Computed values

Y3Sb2Te(11-20) surface [P-3m1, trigonal], 8.6 Å slab; HSE06 (remark: doubtful: it includes the strain energy of another functional's geometry); surface energy γ 1.01 J m⁻²
Mo3Al8 [C2/m, monoclinic], point defect W_Mo (11-fold site), 1 out of 9; r2SCAN; unit cell dimension a 9.166 angstrom; lattice parameter b 3.636 angstrom; cell length c 10.02 angstrom; average of the 11 shortest interatomic distances from the doping site 2.744 angstrom; atomic volume change ΔΩ/Ω_0 -0.003 %
ordered K3Zn0.5Cd0.5H5 [I-42m, tetragonal]; r²SCAN+D3(BJ); m_e* 0.60 m_0
Au [Im-3m], Ni substituting for Au, 1.85% Ni; r2SCAN; unit cell dimension a 3.271 angstrom; average of the 8 shortest interatomic distances from the doping site 2.701 angstrom; atomic volume change ΔΩ/Ω_0 -0.336 %